{"compound": "ferroelectric LiNbO₃", "method": "DFT (PBE)", "isotropic shear modulus μ (Hill approximation) [GPa]": 54.89, "Young's modulus (Voigt–Reuss–Hill average) [GPa]": 139.9, "elastic constant C11 [GPa]": 182.6, "elastic constant C12 [GPa]": 58.13, "elastic constant C13 [GPa]": 58.82, "elastic constant C33 [GPa]": 214.0, "measured": "shear modulus = 68 GPa, Young's modulus = 170 GPa, C11 = 203 GPa (trigonal, 298 K), C12 = 55.6 GPa (single crystal, congruent composition), C13 = 75 GPa (single crystal, constant field), C33 = 245 GPa (single crystal)"}
{"compound": "Ru₄Rh₂CoNiAl₈", "space_group": "Cmmm", "method": "PET-OMat-S (machine-learned potential)", "isotropic shear modulus μ (Hill approximation) [GPa]": 102.0, "Young's modulus (Voigt–Reuss–Hill average) [GPa]": 258.1, "highest Gamma-point phonon wavenumber of the calculated cell [cm-1]": 382.4, "energy relative to the composition-weighted average of Ru₂RhNiAl₄ and Ru₂RhCoAl₄ in their Cmmm forms [meV atom⁻¹]": 0.858}
{"compound": "Ta₃WMo₂", "space_group": "Amm2", "method": "MACE-MPA-0 (machine-learned potential)", "isotropic shear modulus μ (Hill approximation) [GPa]": 86.72, "Young's modulus (Voigt–Reuss–Hill average) [GPa]": 236.1, "Voigt-Reuss-Hill Poisson ratio ν_VRH": 0.361}
{"compound": "PtAuSn₈", "space_group": "C222", "method": "PET-OMat-S (machine-learned potential)", "isotropic shear modulus μ (Hill approximation) [GPa]": 16.57, "Young's modulus (Voigt–Reuss–Hill average) [GPa]": 44.80}
{"compound": "Sn₅PbC₂Ge₄", "space_group": "C2", "method": "PET-OMAD-S (machine-learned potential)", "isotropic shear modulus μ (Hill approximation) [GPa]": 25.71, "Young's modulus (Voigt–Reuss–Hill average) [GPa]": 67.83, "highest Gamma-point phonon wavenumber of the calculated cell [cm-1]": 479.1, "energy relative to the composition-weighted average of Sn₃CGe₂ and Pb₃CGe₂ in their I4̄m2 forms [meV atom⁻¹]": 6.754}
{"compound": "Ba₃SrZr₄O₁₂", "space_group": "Pm", "method": "rigid-ion Morse (force field)", "remark": "doubtful", "isotropic shear modulus μ (Hill approximation) [GPa]": 103.0, "Young's modulus (Voigt–Reuss–Hill average) [GPa]": 259.6, "highest Gamma-point phonon wavenumber of the calculated cell [cm-1]": 943.0, "energy relative to the composition-weighted average of SrZrO₃ and BaZrO₃ in their Pnma forms [meV atom⁻¹]": 5.553, "Voigt-Reuss-Hill Poisson ratio ν_VRH": 0.261, "longitudinal sound velocity v_l (polycrystalline) [km s⁻¹]": 7.294}
{"compound": "CoAgAl", "space_group": "P3m1", "method": "EAM (force field)", "isotropic shear modulus μ (Hill approximation) [GPa]": 46.48, "Young's modulus (Voigt–Reuss–Hill average) [GPa]": 124.9, "elastic constant C11 [GPa]": 207.4, "elastic constant C12 [GPa]": 102.8, "elastic constant C13 [GPa]": 90.70, "elastic constant C33 [GPa]": 213.0}
{"compound": "MnFe2Co2", "space_group": "C2/m", "method": "PET-OMat-S (machine-learned potential)", "isotropic shear modulus μ (Hill approximation) [GPa]": 83.38, "Young's modulus (Voigt–Reuss–Hill average) [GPa]": 208.1, "Voigt-Reuss-Hill Poisson ratio ν_VRH": 0.248, "longitudinal sound velocity v_l (polycrystalline) [km s⁻¹]": 5.511, "polycrystalline transverse sound velocity [km s⁻¹]": 3.192, "θ_D^el [K]": 466.7}
{"compound": "SnGeSiN₄", "space_group": "Cc", "method": "PET-OMAD-S (machine-learned potential)", "isotropic shear modulus μ (Hill approximation) [GPa]": 72.24, "Young's modulus (Voigt–Reuss–Hill average) [GPa]": 191.3, "Voigt-Reuss-Hill Poisson ratio ν_VRH": 0.324, "Vickers hardness H_V from an empirical formula [GPa]": 10.91, "longitudinal sound velocity v_l (polycrystalline) [km s⁻¹]": 7.117, "polycrystalline transverse sound velocity [km s⁻¹]": 3.631}
{"compound": "Cd₄ZnHgTe₆", "space_group": "Pm", "method": "Stillinger-Weber (force field)", "isotropic shear modulus μ (Hill approximation) [GPa]": 19.20, "Young's modulus (Voigt–Reuss–Hill average) [GPa]": 50.35, "highest Gamma-point phonon wavenumber of the calculated cell [cm-1]": 253.3, "energy relative to the composition-weighted average of Cd₂HgTe₃ and Cd₂ZnTe₃ in their Pm forms [meV atom⁻¹]": 1.442, "Voigt-Reuss-Hill Poisson ratio ν_VRH": 0.311, "longitudinal sound velocity v_l (polycrystalline) [km s⁻¹]": 3.354}
{"compound": "In₂GaP₂Sb", "space_group": "P3m1", "method": "DFT (PBE)", "remark": "doubtful", "isotropic shear modulus μ (Hill approximation) [GPa]": 23.07, "Young's modulus (Voigt–Reuss–Hill average) [GPa]": 60.17, "elastic constant C11 [GPa]": 79.68, "elastic constant C12 [GPa]": 41.11, "elastic constant C13 [GPa]": 27.86, "elastic constant C33 [GPa]": 108.8}
{"compound": "Cs₂KRbS₆", "space_group": "Cm", "method": "SevenNet-l3i5 (machine-learned potential)", "isotropic shear modulus μ (Hill approximation) [GPa]": 5.12, "Young's modulus (Voigt–Reuss–Hill average) [GPa]": 13.27, "highest Gamma-point phonon wavenumber of the calculated cell [cm-1]": 422.5, "energy relative to the composition-weighted average of CsRbS₃ and CsKS₃ in their Cmc21 forms [meV atom⁻¹]": 0.595, "Voigt-Reuss-Hill Poisson ratio ν_VRH": 0.297, "longitudinal sound velocity v_l (polycrystalline) [km s⁻¹]": 2.477}
{"compound": "Ti₂HgSn", "space_group": "Pmmm", "method": "PET-OMat-S (machine-learned potential)", "isotropic shear modulus μ (Hill approximation) [GPa]": 35.74, "Young's modulus (Voigt–Reuss–Hill average) [GPa]": 95.88, "Voigt-Reuss-Hill Poisson ratio ν_VRH": 0.341}
{"compound": "NaY₂CuS₄", "space_group": "Cmcm", "method": "PET-OMAD-S (machine-learned potential)", "isotropic shear modulus μ (Hill approximation) [GPa]": 32.72, "Young's modulus (Voigt–Reuss–Hill average) [GPa]": 82.58, "highest Gamma-point phonon wavenumber of the calculated cell [cm-1]": 335.6}
{"compound": "ZrSiN₂O", "space_group": "Cc", "method": "MACE-MPA-0+D3(BJ) (machine-learned potential)", "isotropic shear modulus μ (Hill approximation) [GPa]": 37.53, "Young's modulus (Voigt–Reuss–Hill average) [GPa]": 101.9, "highest Gamma-point phonon wavenumber of the calculated cell [cm-1]": 861.0, "Voigt-Reuss-Hill Poisson ratio ν_VRH": 0.357, "longitudinal sound velocity v_l (polycrystalline) [km s⁻¹]": 6.917, "polycrystalline transverse sound velocity [km s⁻¹]": 3.258}
{"compound": "BiScTe3", "space_group": "Cm", "method": "PET-MAD-S 1.6+D3(BJ) (machine-learned potential)", "isotropic shear modulus μ (Hill approximation) [GPa]": 22.53, "Young's modulus (Voigt–Reuss–Hill average) [GPa]": 55.80, "Voigt-Reuss-Hill Poisson ratio ν_VRH": 0.238}
{"compound": "SnSiO4", "space_group": "P2", "method": "MACE-MPA-0 (machine-learned potential)", "isotropic shear modulus μ (Hill approximation) [GPa]": 18.69, "Young's modulus (Voigt–Reuss–Hill average) [GPa]": 45.41, "Voigt-Reuss-Hill Poisson ratio ν_VRH": 0.215, "longitudinal sound velocity v_l (polycrystalline) [km s⁻¹]": 3.744, "polycrystalline transverse sound velocity [km s⁻¹]": 2.256, "θ_D^el [K]": 295.5}
{"compound": "Cd₂Hg₂Zn₄P₄Br₃Cl", "space_group": "Fmm2", "method": "PET-OMAD-S (machine-learned potential)", "isotropic shear modulus μ (Hill approximation) [GPa]": 14.93, "Young's modulus (Voigt–Reuss–Hill average) [GPa]": 39.71, "highest Gamma-point phonon wavenumber of the calculated cell [cm-1]": 383.1, "energy relative to the composition-weighted average of CdHgZn₂P₂Br₂ and CdHgZn₂P₂Cl₂ in their Pmm2 forms [meV atom⁻¹]": -0.212, "Voigt-Reuss-Hill Poisson ratio ν_VRH": 0.329, "longitudinal sound velocity v_l (polycrystalline) [km s⁻¹]": 3.341}
{"compound": "LiCu₂VS₄", "space_group": "P4̄2m", "method": "DFT (PBEsol)", "isotropic shear modulus μ (Hill approximation) [GPa]": 13.57, "Young's modulus (Voigt–Reuss–Hill average) [GPa]": 35.12, "highest Gamma-point phonon wavenumber of the calculated cell [cm-1]": 474.6, "Voigt-Reuss-Hill Poisson ratio ν_VRH": 0.294}
{"compound": "ordered Al₀.₅In₀.₅N", "space_group": "P4̄m2", "method": "SevenNet-l3i5 (machine-learned potential)", "isotropic shear modulus μ (Hill approximation) [GPa]": 76.05, "Young's modulus (Voigt–Reuss–Hill average) [GPa]": 196.3, "energy relative to the composition-weighted average of InN and AlN in their F4̄3m forms [meV atom⁻¹]": 57.25, "Voigt-Reuss-Hill Poisson ratio ν_VRH": 0.290, "longitudinal sound velocity v_l (polycrystalline) [km s⁻¹]": 6.918, "polycrystalline transverse sound velocity [km s⁻¹]": 3.759}
{"compound": "In2AsP", "space_group": "P-4m2", "method": "DFT (PBE)", "remark": "doubtful", "isotropic shear modulus μ (Hill approximation) [GPa]": 22.57, "Young's modulus (Voigt–Reuss–Hill average) [GPa]": 59.37, "Voigt-Reuss-Hill Poisson ratio ν_VRH": 0.316, "longitudinal sound velocity v_l (polycrystalline) [km s⁻¹]": 4.103, "polycrystalline transverse sound velocity [km s⁻¹]": 2.130, "θ_D^el [K]": 233.7}
{"compound": "ordered InP₀.₄As₀.₆", "space_group": "R3m", "method": "MACE-MPA-0+D3(BJ) (machine-learned potential)", "isotropic shear modulus μ (Hill approximation) [GPa]": 23.12, "Young's modulus (Voigt–Reuss–Hill average) [GPa]": 61.85, "elastic constant C11 [GPa]": 102.1, "elastic constant C12 [GPa]": 47.89, "elastic constant C13 [GPa]": 40.20, "elastic constant C33 [GPa]": 110.4}
{"compound": "Ti₂TaNi₂PdGe₃", "space_group": "Amm2", "method": "PET-OMat-S (machine-learned potential)", "isotropic shear modulus μ (Hill approximation) [GPa]": 67.85, "Young's modulus (Voigt–Reuss–Hill average) [GPa]": 178.7, "highest Gamma-point phonon wavenumber of the calculated cell [cm-1]": 280.1, "energy relative to the composition-weighted average of Ti₂TaPd₃Ge₃ and Ti₂TaNi₃Ge₃ in their Amm2 forms [meV atom⁻¹]": -1.64, "Voigt-Reuss-Hill Poisson ratio ν_VRH": 0.317, "longitudinal sound velocity v_l (polycrystalline) [km s⁻¹]": 5.303}
{"compound": "NiPt₃Ge₂Si₂", "space_group": "Pm", "method": "PET-OMat-S (machine-learned potential)", "isotropic shear modulus μ (Hill approximation) [GPa]": 53.68, "Young's modulus (Voigt–Reuss–Hill average) [GPa]": 143.7, "highest Gamma-point phonon wavenumber of the calculated cell [cm-1]": 411.6, "energy relative to the composition-weighted average of Ni₂GeSi and Pt₂GeSi in their P21/m forms [meV atom⁻¹]": -6.560}
{"compound": "BiSbSTe₂", "space_group": "R3m", "method": "PET-OMat-S+D3(BJ) (machine-learned potential)", "isotropic shear modulus μ (Hill approximation) [GPa]": 16.79, "Young's modulus (Voigt–Reuss–Hill average) [GPa]": 43.87, "elastic constant C11 [GPa]": 67.22, "elastic constant C12 [GPa]": 26.79, "elastic constant C13 [GPa]": 27.82, "elastic constant C33 [GPa]": 46.34}
{"compound": "MgGeO₃", "space_group": "C2/m", "method": "MACE-MPA-0+D3(BJ) (machine-learned potential)", "isotropic shear modulus μ (Hill approximation) [GPa]": 72.16, "Young's modulus (Voigt–Reuss–Hill average) [GPa]": 182.6, "Voigt-Reuss-Hill Poisson ratio ν_VRH": 0.265, "longitudinal sound velocity v_l (polycrystalline) [km s⁻¹]": 7.199, "polycrystalline transverse sound velocity [km s⁻¹]": 4.071, "θ_D^el [K]": 605.1, "measured": "MgGeO3 (ilmenite structure, R-3): longitudinal speed of sound = 7.97 km/s (polycrystal), transverse speed of sound = 4.21 km/s (polycrystal)"}
{"compound": "ordered Sc₀.₆Ga₀.₄N", "space_group": "C2/m", "method": "PET-OMAD-S+D3(BJ) (machine-learned potential)", "isotropic shear modulus μ (Hill approximation) [GPa]": 139.6, "Young's modulus (Voigt–Reuss–Hill average) [GPa]": 345.5, "Voigt-Reuss-Hill Poisson ratio ν_VRH": 0.237, "longitudinal sound velocity v_l (polycrystalline) [km s⁻¹]": 8.532, "polycrystalline transverse sound velocity [km s⁻¹]": 5.006, "θ_D^el [K]": 760.2}
{"compound": "PdNiAg2", "space_group": "Pmmm", "method": "EAM (force field)", "isotropic shear modulus μ (Hill approximation) [GPa]": 41.38, "Young's modulus (Voigt–Reuss–Hill average) [GPa]": 113.2, "Voigt-Reuss-Hill Poisson ratio ν_VRH": 0.368, "longitudinal sound velocity v_l (polycrystalline) [km s⁻¹]": 4.350, "polycrystalline transverse sound velocity [km s⁻¹]": 1.990, "θ_D^el [K]": 270.0}
{"compound": "ordered Cd₀.₅Zn₀.₅O", "space_group": "P3m1", "method": "DFT (PBEsol)", "remark": "doubtful", "isotropic shear modulus μ (Hill approximation) [GPa]": 24.16, "Young's modulus (Voigt–Reuss–Hill average) [GPa]": 67.82, "elastic constant C11 [GPa]": 143.8, "elastic constant C12 [GPa]": 93.66, "elastic constant C13 [GPa]": 98.12, "elastic constant C33 [GPa]": 200.5}
{"compound": "In₂Al₃GaN₆", "space_group": "Cm", "method": "PET-OMAD-S (machine-learned potential)", "isotropic shear modulus μ (Hill approximation) [GPa]": 84.61, "Young's modulus (Voigt–Reuss–Hill average) [GPa]": 217.7, "highest Gamma-point phonon wavenumber of the calculated cell [cm-1]": 731.1, "energy relative to the composition-weighted average of InAl₂N₃ and InGa₂N₃ in their Cm forms [meV atom⁻¹]": -0.101, "Voigt-Reuss-Hill Poisson ratio ν_VRH": 0.286, "Vickers hardness H_V from an empirical formula [GPa]": 12.78}
{"compound": "ordered Si₀.₅Sn₀.₃₇₅Ge₀.₁₂₅", "space_group": "Pm3̄m", "method": "PET-OMAD-S (machine-learned potential)", "isotropic shear modulus μ (Hill approximation) [GPa]": 29.20, "Young's modulus (Voigt–Reuss–Hill average) [GPa]": 77.24, "highest Gamma-point phonon wavenumber of the calculated cell [cm-1]": 261.8, "Voigt-Reuss-Hill Poisson ratio ν_VRH": 0.323, "longitudinal sound velocity v_l (polycrystalline) [km s⁻¹]": 4.532, "polycrystalline transverse sound velocity [km s⁻¹]": 2.319}
{"compound": "ordered Ge₁.₅Sn₁.₅N₄", "space_group": "P6̄", "method": "PET-OMat-S+D3(BJ) (machine-learned potential)", "isotropic shear modulus μ (Hill approximation) [GPa]": 50.99, "Young's modulus (Voigt–Reuss–Hill average) [GPa]": 126.7, "elastic constant C11 [GPa]": 132.3, "elastic constant C12 [GPa]": 58.41, "elastic constant C13 [GPa]": 26.06, "elastic constant C33 [GPa]": 268.5}